Computed values

With r2SCAN meta-GGA, we obtain for Fe₄Al₃ (I4/mmm) a maximum on-site magnetic moment of 2.63 μB, a μ_0M_s of 0.00 T, a magnitude of the spin polarization at the Fermi level of 0.00 % and an energy of the lowest non-ferromagnetic order relative to the ferromagnetic state of -11 meV per magnetic atom.